According to DFT (PBE), the (100) surface of ZrCoH₃ (zirconium cobalt trihydride) (Cmcm, no. 63) (3.5 Å film) has a WF of 3.60 eV. According to DFT (r2SCAN), a (0001) film of Ti (titanium) (about 14 Å thick, with Ag for the outermost Ti) has a WF of 3.66 eV.